Simulation summary

the aqueous cleavage of the B-O bond of B(OH)2-OSi(OH)3 (a cluster model of borosilicate glass) by H3PO4, no further explicit waters, etchant at 1 mol/L, associative path by PBE0-D3(BJ)/SMD//B3LYP-D4 (remark: this method missed its lab check) -> Gibbs free energy of the reactant complex relative to the separated reactants at 25 °C -1.9 kJ/mol, Gibbs free energy of the first transition state (B-O bond formation and H transfer) relative to the separated reactants at 25 °C 48.1 kJ/mol, free energy of the adduct intermediate relative to the isolated reactants at 25 °C 46.1 kJ/mol, G$_{rel}$(TS2) at 25 °C (B–O bond rupture, isolated reactants = 0) 50.0 kJ/mol, free energy of the product complex with respect to the isolated reactants at 25 °C 14.6 kJ/mol
the aqueous oxidation of the Si-Ge bond of SiH(GeH3)2-GeH3 (a cluster model of SiGe) by H2O2 with NH3, 3 further explicit waters, etchant at 1 mol/L, its parts already together, multistep oxidation by r2SCAN-D4/SMD//B3LYP-D4 (remark: this method missed its lab check) -> Gibbs free energy of the reactant complex relative to the separated reactants at 25 °C 28.5 kJ/mol, ΔG of TS1 for Si-O bond formation at 25 °C with respect to the separate reactants 59.0 kJ/mol, free energy of the adduct intermediate relative to the isolated reactants at 25 °C 48.4 kJ/mol, ΔG(isolated reactants → TS2) at 25 °C (Ge-O forms while Si-Ge and O-O break in TS2) 48.0 kJ/mol, free energy of the product complex with respect to the isolated reactants at 25 °C -379.8 kJ/mol
neutral Si–Ge bond hydrolysis in Si(GeH$_3$)(OH)$_2$–GeH$_3$ (SiGe cluster model) in water, 1 further explicit water, in pure water, direct path with no adduct by ωB97M-V/SMD//B3LYP-D4 (remark: this method missed its lab check) -> Gibbs free energy of the reactant complex relative to the separated reactants at 25 °C 12.3 kJ/mol, Gibbs free energy of the first transition state (Si–O formation, Si–Ge cleavage and H transfer) relative to the separated reactants at 25 °C 87.5 kJ/mol, ΔG(INT) relative to isolated reactants (bond cleaved, new group on central atom, T = 25 °C) 81.2 kJ/mol, G(TS2) − G(separated reactants) for H transfer at 25 °C 81.7 kJ/mol, free energy of the product complex with respect to the isolated reactants at 25 °C -83.3 kJ/mol
Sn–O bond cleavage in Sn(OH)$_3$-OSn(OH)$_3$ (a cluster model of SnO$_2$) by HF$_2$⁻ in aqueous solution, 6 further explicit waters, etchant at 1 mol/L, a path on which the metal first binds the new group by LC-ωPBE-D3(BJ)/SMD//B3LYP-D4 (remark: this method missed its lab check; includes the metal's uptake of water; the metal may hold too few waters; forms with a further bridge, which can be much lower, were left out) -> Gibbs free energy of the reactant complex relative to the separated reactants at 25 °C -123.6 kJ/mol, Gibbs free energy of the first transition state (Sn-F bond formation and H transfer) relative to the separated reactants at 25 °C -73.4 kJ/mol, Gibbs energy change at 25 °C from the separated reactants to the first intermediate (bond uncleaved, metal bearing a new group other than water) -134.2 kJ/mol, Gibbs free energy change ΔG on going from the separated reactants to the second TS (Sn–F bond formation) at 25 °C -95.3 kJ/mol, G$_{rel}$ of intermediate 2 after coordination of a new non-water ligand to the metal and before bond cleavage (25 °C, reference: separated reactants) -161.5 kJ/mol, ΔG‡ for H transfer via TS3 measured from the separated reactants at 25 °C -104.3 kJ/mol
aqueous hydrolysis of the silicon–nitrogen bond by H2O in silicon nitride modeled as the Si(NH$_2$)$_2$(OH)-NHSiH$_3$ cluster, 2 further explicit waters, in pure water, associative path by PBE0-D3(BJ)/SMD//B3LYP-D4 (remark: this method missed its lab check) -> Gibbs free energy of the reactant complex relative to the separated reactants at 25 °C 4.8 kJ/mol, free energy of activation from the separated reactants to the first transition state at 25 °C (Si–O bond formation with 2 hydrogen transfers) 54.9 kJ/mol, Gibbs energy change from the separated reactants to the first intermediate (adduct) at 25 °C -6.3 kJ/mol, G(TS2) − G(separated reactants) for H transfer at 25 °C 27.2 kJ/mol, relative Gibbs energy of the adduct INT2 (25 °C, separated reactants as zero) 29.5 kJ/mol, ΔG(separated reactants → adduct IM3) at 25 °C 16.9 kJ/mol
the aqueous cleavage of the Si-N bond of Si(NH2)2(OH)-NHSiH3 (a cluster model of silicon nitride) by OH⁻, 2 further explicit waters, etchant at 1 mol/L, associative path by LC-ωPBE-D3(BJ)/SMD//B3LYP-D4 (remark: this method missed its lab check) -> Gibbs free energy of the reactant complex relative to the separated reactants at 25 °C -1.2 kJ/mol, Gibbs free energy of the first transition state (Si-O bond formation and H transfer) relative to the separated reactants at 25 °C 64.2 kJ/mol, free energy of the adduct intermediate relative to the isolated reactants at 25 °C 22.1 kJ/mol, free energy of the second transition state (Si–N bond breaking and 2 hydrogen transfers) with respect to the isolated reactants at 25 °C 53.5 kJ/mol, free energy of the product complex with respect to the isolated reactants at 25 °C -25.1 kJ/mol
hydrolysis of the B-O bond of [BF$_3$-OSiH$_3$]⁻, a cluster model of borosilicate glass, in water, 3 further explicit waters, in pure water, direct path with no adduct by LC-ωPBE-D3(BJ)/SMD//B3LYP-D4 (remark: this method missed its lab check) -> Gibbs free energy of the reactant complex relative to the separated reactants at 25 °C 18.8 kJ/mol, Gibbs energy of the transition state relative to the separated reactants (B-O forms and B-O breaks, 25 °C) 171.0 kJ/mol, free energy of the product complex with respect to the isolated reactants at 25 °C 27.4 kJ/mol
Si-N bond-breaking reaction in wet etching of silicon nitride by aqueous F⁻ (cluster model Si(NH$_2$)$_2$(OH)-NHSiH$_3$), 4 further explicit waters, etchant at 1 mol/L, associative path by r2SCAN-D4/SMD//B3LYP-D4 (remark: this method missed its lab check) -> Gibbs free energy of the reactant complex relative to the separated reactants at 25 °C 3.2 kJ/mol, ΔG of TS1 for Si-F bond formation at 25 °C with respect to the separate reactants 40.5 kJ/mol, Gibbs energy change from the separated reactants to the first intermediate (adduct) at 25 °C 19.5 kJ/mol, G(TS2) − G(separated reactants) for H transfer at 25 °C 47.6 kJ/mol, relative Gibbs energy of the adduct INT2 (25 °C, separated reactants as zero) 46.3 kJ/mol, free energy of the product complex with respect to the isolated reactants at 25 °C -5.8 kJ/mol
oxidation of the Si-Si bond in the silicon cluster model SiH$_2$(OH)-SiH$_3$ by aqueous H$_2$O$_2$/HF, 3 further explicit waters, etchant at 1 mol/L, its parts already together, multistep oxidation by ωB97M-V/SMD//B3LYP-D4 (remark: this method missed its lab check) -> Gibbs free energy of the reactant complex relative to the separated reactants at 25 °C 18.3 kJ/mol, free energy of activation from the separated reactants to the first transition state at 25 °C (Si–O bond formation with 5 hydrogen transfers) 64.4 kJ/mol, free energy of the adduct intermediate relative to the isolated reactants at 25 °C 40.0 kJ/mol, G$_{rel}$ of TS2 (Si–O formation, Si–Si and O–O scission, 2 × H transfer, 25 °C, zero at isolated reactants) 99.8 kJ/mol, free energy of the product complex with respect to the isolated reactants at 25 °C -516.3 kJ/mol
aqueous cleavage of the Si-C bond of the corner unit Si(OH)-CH$_2$ of the Si$_4$(CH$_2$)$_6$ cage, H-terminated at its other corners (cluster model of SiC), by OH⁻, 3 further explicit waters, etchant at 1 mol/L, associative path by ωB97M-V/C-PCM//B3LYP-D4 (remark: this method missed its lab check) -> Gibbs free energy of the reactant complex relative to the separated reactants at 25 °C 0.3 kJ/mol, ΔG of TS1 for Si-O bond formation at 25 °C with respect to the separate reactants 87.2 kJ/mol, free energy of the adduct intermediate relative to the isolated reactants at 25 °C 76.5 kJ/mol, ΔG$_{TS2}$ relative to the free reactants (Si-C breaking with H transfer, T = 25 °C) 122.1 kJ/mol, free energy of the product complex with respect to the isolated reactants at 25 °C -68.4 kJ/mol
neutral Ge–O bond hydrolysis in Ge(OH)$_3$–OGe(OH)$_3$ (GeO$_2$ cluster model) in water, no further explicit waters, etchant at 1 mol/L, direct path with no adduct by PBE0-D3(BJ)/SMD//B3LYP-D4 (remark: this method missed its lab check) -> Gibbs free energy of the reactant complex relative to the separated reactants at 25 °C 3.6 kJ/mol, relative free energy of the transition state with respect to the separated reactants, one Ge-O bond forms, another Ge-O bond breaks and H transfers, 25 °C 100.2 kJ/mol, free energy of the product complex with respect to the isolated reactants at 25 °C 11.0 kJ/mol
Si–Ge oxidation by HO$_2$⁻(aq) in SiGe modeled as the Si(GeH$_3$)(OH)F-GeH$_3$ cluster, 3 further explicit waters, etchant at 1 mol/L, multistep oxidation by r2SCAN-D4/SMD//B3LYP-D4 (remark: this method missed its lab check) -> Gibbs free energy of the reactant complex relative to the separated reactants at 25 °C -28.7 kJ/mol, free energy of activation from the separated reactants to the first transition state at 25 °C (Si–O bond formation with 2 hydrogen transfers) 11.9 kJ/mol, Gibbs energy change from the separated reactants to the first intermediate (adduct) at 25 °C -24.8 kJ/mol, G$_{rel}$(TS2) at 25 °C (Si–Ge bond rupture, isolated reactants = 0) -13.0 kJ/mol, free energy of intermediate 2, with the bond cleaved and a new group on the centre, relative to the isolated reactants at 25 °C -38.1 kJ/mol, Gibbs energy of the third transition state relative to the separated reactants (Ge-O forms, O-O breaks and H transfer, 25 °C) -21.5 kJ/mol
Si(OH)$_3$-F + H$_3$O⁺(aq) (acid hydrolysis, Si–F cleavage), 6 further explicit waters, etchant at 1 mol/L, associative path by ωB97M-V/C-PCM//B3LYP-D4 (remark: this method missed its lab check; probably too high, as the hydronium must stay beside the bond) -> Gibbs free energy of the reactant complex relative to the separated reactants at 25 °C 23.4 kJ/mol, ΔG of TS1 for Si-O bond formation at 25 °C with respect to the separate reactants 53.1 kJ/mol, Gibbs energy change from the separated reactants to the first intermediate (adduct) at 25 °C 42.8 kJ/mol, relative Gibbs energy of the adduct INT2 (25 °C, separated reactants as zero) 66.8 kJ/mol, G(TS3) − G(separated reactants) at 25 °C for Si–F bond breaking with 2 H transfers 88.4 kJ/mol, free energy of the product complex with respect to the isolated reactants at 25 °C 63.7 kJ/mol
aqueous cleavage of the Si-O bond of Si(OH)3-OH by water (helped by NH4⁺), 3 further explicit waters, etchant at 1 mol/L, associative path by ωB97M-V/C-PCM//B3LYP-D4 (remark: this method missed its lab check) -> Gibbs free energy of the reactant complex relative to the separated reactants at 25 °C 17.9 kJ/mol, free energy of the adduct intermediate relative to the isolated reactants at 25 °C 101.4 kJ/mol, free energy of the product complex with respect to the isolated reactants at 25 °C 17.8 kJ/mol
the aqueous oxidation of the Si-P bond of SiH2(OH)-PH2 (a cluster model of phosphorus-doped silicon) by H2O2 with HF, 3 further explicit waters, etchant at 1 mol/L, its parts already together, multistep oxidation by PBE0-D3(BJ)/SMD//B3LYP-D4 (remark: this method missed its lab check) -> Gibbs free energy of the reactant complex relative to the separated reactants at 25 °C 13.9 kJ/mol, free energy of activation from the separated reactants to the first transition state at 25 °C (Si–O bond formation with 2 hydrogen transfers) 45.0 kJ/mol, free energy of the adduct intermediate relative to the isolated reactants at 25 °C 46.2 kJ/mol, Gibbs energy of the second transition state relative to the separated reactants, P-O forms, Si-P breaks, O-O breaks and 3 H transfers, 25 °C 80.5 kJ/mol, free energy of the product complex with respect to the isolated reactants at 25 °C -405.2 kJ/mol
aqueous oxidation of the Si-As bond of SiH2(OH)-AsH2 (a cluster model of arsenic-doped silicon) by ClO⁻, 3 further explicit waters, etchant at 1 mol/L, one-step oxidation by DLPNO-CCSD(T)/CBS//B3LYP-D4 plus ωB97M-V/SMD solvation (remark: this method missed its lab check) -> Gibbs free energy of the reactant complex relative to the separated reactants at 25 °C 19.0 kJ/mol, Gibbs energy of the transition state relative to the separated reactants (Si-O forms, As-O forms, Si-As breaks and O-Cl breaks, 25 °C) 39.7 kJ/mol, free energy of the product complex with respect to the isolated reactants at 25 °C -348.7 kJ/mol
silicon nitride wet-etch step in which aqueous HF with H$_3$PO$_4$ breaks the Si-N bond of the model cluster Si(NHSiH$_3$)$_2$(NH$_2$)-NH$_2$, 3 further explicit waters, etchant at 1 mol/L, its parts already together, associative path by ωB97M-V/C-PCM//B3LYP-D4 (remark: this method missed its lab check) -> Gibbs free energy of the reactant complex relative to the separated reactants at 25 °C 16.0 kJ/mol, ΔG of TS1 for Si-F bond formation at 25 °C with respect to the separate reactants 28.4 kJ/mol, free energy of the adduct intermediate relative to the isolated reactants at 25 °C -62.4 kJ/mol, G$_{rel}$(TS2) at 25 °C (Si–N bond rupture, isolated reactants = 0) -29.3 kJ/mol, free energy of the product complex with respect to the isolated reactants at 25 °C -74.9 kJ/mol
breaking of the Si-O bond in a cluster model of SiO$_2$, Si(OSiH$_3$)(OH)$_2$-OSiH$_3$, on reaction with F⁻ in the aqueous phase, no further explicit waters, etchant at 1 mol/L, associative path by ωB97M-V/C-PCM//B3LYP-D4 (remark: this method missed its lab check; with so few waters the separated reactants lie too high, so the etchant seems too reactive) -> Gibbs free energy of the reactant complex relative to the separated reactants at 25 °C -38.3 kJ/mol, ΔG of TS1 for Si-F bond formation at 25 °C with respect to the separate reactants -25.2 kJ/mol, free energy of the adduct intermediate relative to the isolated reactants at 25 °C -49.3 kJ/mol, G$_{rel}$(TS2) at 25 °C (Si–O bond rupture, isolated reactants = 0) -9.5 kJ/mol, free energy of the product complex with respect to the isolated reactants at 25 °C -25.8 kJ/mol
peroxyacetic acid/HF oxidation of the Si-Si bond in the silicon cluster model SiH(SiH$_3$)(OH)-SiH$_3$, in water, 3 further explicit waters, etchant at 1 mol/L, its parts already together, multistep oxidation by LC-ωPBE-D3(BJ)/SMD//B3LYP-D4 (remark: this method missed its lab check) -> Gibbs free energy of the reactant complex relative to the separated reactants at 25 °C 13.7 kJ/mol, Gibbs free energy of the first transition state (Si-O bond formation and H transfer) relative to the separated reactants at 25 °C 53.4 kJ/mol, free energy of the adduct intermediate relative to the isolated reactants at 25 °C 50.5 kJ/mol, Gibbs free energy change from the separate reactants to transition state 2 (Si–O bond formation, Si–Si and O–O bond rupture, H transfer) at 25 °C 93.3 kJ/mol, free energy of the product complex with respect to the isolated reactants at 25 °C -508.7 kJ/mol
aqueous silicon–hydrogen bond oxidation in the Si(SiH$_3$)(OH)$_2$–H cluster model of Si with H$_2$SO$_5$ as the oxidizer, 3 further explicit waters, etchant at 1 mol/L, its parts already together, multistep oxidation by PBE0-D3(BJ)/SMD//B3LYP-D4 (remark: this method missed its lab check) -> Gibbs free energy of the reactant complex relative to the separated reactants at 25 °C 10.2 kJ/mol, Gibbs free energy of the first transition state (Si-O bond formation and H transfer) relative to the separated reactants at 25 °C 56.2 kJ/mol, free energy of the adduct intermediate relative to the isolated reactants at 25 °C 41.2 kJ/mol, ΔG of TS2 relative to the separated reactants (H–O formation, Si–H and O–O cleavage, 2 H transfers, 25 °C) 74.3 kJ/mol, free energy of the product complex with respect to the isolated reactants at 25 °C -449.7 kJ/mol
the aqueous cleavage of the Si-O bond of Si(OH)3-OH by H3PO4 with H3O⁺, 3 further explicit waters, etchant at 1 mol/L, its parts already together, associative path by ωB97M-V/C-PCM//B3LYP-D4 (remark: this method missed its lab check) -> Gibbs free energy of the reactant complex relative to the separated reactants at 25 °C 27.6 kJ/mol, ΔG of TS1 for Si-O bond formation at 25 °C with respect to the separate reactants 43.5 kJ/mol, free energy of the adduct intermediate relative to the isolated reactants at 25 °C 29.1 kJ/mol, G$_{rel}$(TS2) at 25 °C (Si–O bond rupture, isolated reactants = 0) 60.2 kJ/mol, free energy of the product complex with respect to the isolated reactants at 25 °C 21.7 kJ/mol
aqueous cleavage of the Ge-O bond of Ge(GeH3)3-OGeH3 (a cluster model of germanium's native oxide) by HF with H3O⁺, 3 further explicit waters, etchant at 1 mol/L, its parts already together, associative path by PBE0-D3(BJ)/SMD//B3LYP-D4 (remark: this method missed its lab check; a structure keeps a stray imaginary mode) -> Gibbs free energy of the reactant complex relative to the separated reactants at 25 °C -1.2 kJ/mol
bond-breaking attack by aqueous HF, with H$_3$O⁺ present, on the Ti–O bond of the Ti-silicate model cluster Ti(OSiH$_3$)$_2$(OH)–OSiH$_3$, 3 further explicit waters, etchant at 1 mol/L, its parts already together, a path on which the metal first binds the new group by ωB97M-V/SMD//B3LYP-D4 (remark: this method missed its lab check; includes the metal's uptake of water; the metal may hold too few waters; forms with a further bridge, which can be much lower, were left out) -> Gibbs free energy of the reactant complex relative to the separated reactants at 25 °C -14.5 kJ/mol, Gibbs free energy of the first transition state (Ti-F bond formation and H transfer) relative to the separated reactants at 25 °C 6.5 kJ/mol, Gibbs energy change at 25 °C from the separated reactants to the first intermediate (bond uncleaved, metal bearing a new group other than water) -24.3 kJ/mol, G$_{rel}$ of intermediate 2 after coordination of a new non-water ligand to the metal and before bond cleavage (25 °C, reference: separated reactants) -35.4 kJ/mol, TS3 free energy vs. free reactants (Ti-O bond rupture, 25 °C) 2.1 kJ/mol, free energy of the product complex with respect to the isolated reactants at 25 °C -37.0 kJ/mol
Si-N bond cleavage in Si(NHSiH$_3$)$_2$(NH$_2$)-NHSiH$_3$ (silicon nitride cluster model) by HO$_2$⁻ in water, O-O bond of HO$_2$⁻ retained, 3 further explicit waters, etchant at 1 mol/L, associative path by LC-ωPBE-D3(BJ)/SMD//B3LYP-D4 (remark: this method missed its lab check) -> Gibbs free energy of the reactant complex relative to the separated reactants at 25 °C 5.2 kJ/mol, ΔG of TS1 for Si-O bond formation at 25 °C with respect to the separate reactants 40.0 kJ/mol, Gibbs energy change from the separated reactants to the first intermediate (adduct) at 25 °C 25.6 kJ/mol, G(TS2) − G(separated reactants) for H transfer at 25 °C 54.3 kJ/mol, relative Gibbs energy of the adduct INT2 (25 °C, separated reactants as zero) 51.4 kJ/mol, TS3 free energy vs. free reactants (Si-N bond rupture, 25 °C) 57.7 kJ/mol
Si-Ge bond oxidation in an aqueous medium with H$_2$O$_2$ as the oxidizing agent (SiGe represented by a Si(OH)$_2$F-GeH$_3$ cluster), 3 further explicit waters, etchant at 1 mol/L, multistep oxidation by r2SCAN-D4/SMD//B3LYP-D4 (remark: this method missed its lab check) -> Gibbs free energy of the reactant complex relative to the separated reactants at 25 °C 12.3 kJ/mol, free energy of the adduct intermediate relative to the isolated reactants at 25 °C 40.1 kJ/mol, ΔG(isolated reactants → TS2) at 25 °C (Ge-O formation, Si-Ge and O-O cleavage and H transfer in TS2) 33.6 kJ/mol, free energy of the product complex with respect to the isolated reactants at 25 °C -456.4 kJ/mol
HF$_2$⁻-induced splitting of the Si–N bond of the water-solvated silicon nitride cluster Si(NH$_2$)$_2$(OH)-NHSiH$_3$, 4 further explicit waters, etchant at 1 mol/L, associative path by ωB97M-V/C-PCM//B3LYP-D4 (remark: this method missed its lab check) -> Gibbs free energy of the reactant complex relative to the separated reactants at 25 °C 18.8 kJ/mol, ΔG of TS1 for Si-F bond formation at 25 °C with respect to the separate reactants 43.6 kJ/mol, Gibbs energy change from the separated reactants to the first intermediate (adduct) at 25 °C -22.8 kJ/mol, G(TS2) − G(separated reactants) for H transfer at 25 °C 49.5 kJ/mol, relative Gibbs energy of the adduct INT2 (25 °C, separated reactants as zero) 43.8 kJ/mol, ΔG(separated reactants → adduct IM3) at 25 °C 13.3 kJ/mol
In–O bond cleavage in In(OH)$_2$(H$_2$O)-OIn(OH)$_2$(H$_2$O) (a cluster model of In$_2$O$_3$) by H$_2$PO$_4$⁻ in aqueous solution, 3 further explicit waters, etchant at 1 mol/L, a path on which the metal first binds the new group by PBE0-D3(BJ)/SMD//B3LYP-D4 (remark: this method missed its lab check; includes the metal's uptake of water; the metal may hold too few waters; forms with a further bridge, which can be much lower, were left out) -> Gibbs free energy of the reactant complex relative to the separated reactants at 25 °C -59.1 kJ/mol, Gibbs free energy of the first transition state (In-O bond formation and H transfer) relative to the separated reactants at 25 °C -40.6 kJ/mol, Gibbs free energy of the intermediate (bond intact, new non-water ligand on the metal) relative to the separated reactants at 25 °C -88.2 kJ/mol, G$_{rel}$(TS2) at 25 °C (In–O bond rupture, isolated reactants = 0) -49.1 kJ/mol
HF$_2$⁻-induced splitting of the Si–Si linkage in Si(SiH$_3$)$_2$F-SiH$_3$ (a molecular model of silicon) in water with NH$_4$⁺ present, 3 further explicit waters, etchant at 1 mol/L, its parts already together, associative path by LC-ωPBE-D3(BJ)/SMD//B3LYP-D4 (remark: this method missed its lab check) -> Gibbs free energy of the reactant complex relative to the separated reactants at 25 °C 15.2 kJ/mol, free energy of the adduct intermediate relative to the isolated reactants at 25 °C 21.5 kJ/mol, Gibbs free energy of TS2 (Si–Si cleavage with 2 H transfers) relative to the separated reactants at 25 °C 102.5 kJ/mol, free energy of the product complex with respect to the isolated reactants at 25 °C -79.6 kJ/mol
aqueous oxidation of the Si(OH)$_2$-Si back bond at an edge site of an H-capped Si10 cluster modelling silicon (100), by H$_2$O$_2$ with HCl, 3 further explicit waters, etchant at 1 mol/L, its parts already together, multistep oxidation by PBE0-D3(BJ)/SMD//B3LYP-D4 (remark: this method missed its lab check) -> Gibbs free energy of the reactant complex relative to the separated reactants at 25 °C 4.8 kJ/mol, Gibbs free energy of the first transition state (Si-O bond formation and H transfer) relative to the separated reactants at 25 °C 62.6 kJ/mol, Gibbs energy change from the separated reactants to the first intermediate (adduct) at 25 °C 52.9 kJ/mol, relative Gibbs energy of the adduct INT2 (25 °C, separated reactants as zero) 66.0 kJ/mol, Gibbs energy of the third transition state relative to the separated reactants (Si-O forming, Si-Si breaking, O-O breaking and H transfer, 25 °C) 82.0 kJ/mol, free energy of the product complex with respect to the isolated reactants at 25 °C -492.4 kJ/mol
aqueous-phase reaction of OH⁻/N(CH$_3$)$_4$⁺ with the low-k OSG model cluster Si(OSiH$_3$)(CH$_3$)$_2$–OSiH$_3$ that breaks the Si–O bond, 3 further explicit waters, etchant at 1 mol/L, its parts already together, associative path by ωB97M-V/SMD//B3LYP-D4 (remark: this method missed its lab check) -> Gibbs free energy of the reactant complex relative to the separated reactants at 25 °C 27.1 kJ/mol, ΔG of TS1 for Si-O bond formation at 25 °C with respect to the separate reactants 57.3 kJ/mol, free energy of the adduct intermediate relative to the isolated reactants at 25 °C 32.8 kJ/mol, G$_{rel}$(TS2) at 25 °C (Si–O bond rupture, isolated reactants = 0) 44.8 kJ/mol, free energy of the product complex with respect to the isolated reactants at 25 °C -6.6 kJ/mol
Ta–O bond cleavage in TaO(OH)$_2$-OTaO(OH)$_2$ (a cluster model of Ta$_2$O$_5$) by HF$_2$⁻ in aqueous solution, 2 further explicit waters, etchant at 1 mol/L, a path on which the metal first binds the new group by ωB97M-V/C-PCM//B3LYP-D4 (remark: this method missed its lab check; includes the metal's uptake of water; the metal may hold too few waters; forms with a further bridge, which can be much lower, were left out) -> Gibbs free energy of the reactant complex relative to the separated reactants at 25 °C -86.5 kJ/mol, Gibbs energy change at 25 °C from the separated reactants to the first intermediate (bond uncleaved, metal bearing a new group other than water) -154.3 kJ/mol, Gibbs free energy change ΔG on going from the separated reactants to the second TS (Ta–F bond formation) at 25 °C -140.4 kJ/mol, G$_{rel}$ of intermediate 2 after coordination of a new non-water ligand to the metal and before bond cleavage (25 °C, reference: separated reactants) -208.5 kJ/mol, TS3 free energy vs. free reactants (Ta-O bond rupture, 25 °C) -119.1 kJ/mol, free energy of the product complex with respect to the isolated reactants at 25 °C -152.5 kJ/mol
SiF$_3$–OSi(OH)$_3$ + H$_3$O⁺(aq) (Si–O acid hydrolysis, SiO$_2$ cluster model), 4 further explicit waters, etchant at 1 mol/L, associative path by PBE0-D3(BJ)/SMD//B3LYP-D4 (remark: this method missed its lab check; probably too high, as the hydronium must stay beside the bond) -> Gibbs free energy of the reactant complex relative to the separated reactants at 25 °C 20.7 kJ/mol, ΔG of TS1 for Si-O bond formation at 25 °C with respect to the separate reactants 37.2 kJ/mol, Gibbs energy change from the separated reactants to the first intermediate (adduct) at 25 °C 27.6 kJ/mol, relative Gibbs energy of the adduct INT2 (25 °C, separated reactants as zero) 33.2 kJ/mol, ΔG‡ for H transfer via TS3 measured from the separated reactants at 25 °C 47.7 kJ/mol, ΔG(separated reactants → adduct IM3) at 25 °C 47.5 kJ/mol